First-principles data

r²SCAN predicts that Mn3SrBa2O9 (P63/mmc) has a magnetic moment of 0.00 μB/atom.

PBEsol gives Li2Sb2O3Te3 (R3) (uniaxial strain ε = -3% along [0001]) an average lateral strain of 0.767 %.

PBE predicts that PbGeSi4N8 (Pm) has a me* of 0.54 m0.

PBE predicts that HgCdSTe (R3m) has a volume per atom of 31.5 Å3/atom.